DFT results

We ran r2SCAN on SnIn2CuBa (I4mm) and found that its imaginary part of the interband dielectric function at 0.5 eV is 31, its imaginary part of the interband dielectric function at 0.75 eV is 19, its imaginary part of the interband dielectric function at 1 eV is 13, its imaginary part of the interband dielectric function at 1.25 eV is 20, its imaginary part of the interband dielectric function at 1.5 eV is 23 and its imaginary part of the interband dielectric function at 2 eV is 26. We ran r2SCAN on Zr4Ag3 (I4/mmm) and found that its interband ε2 averaged over 800–2500 nm is 32.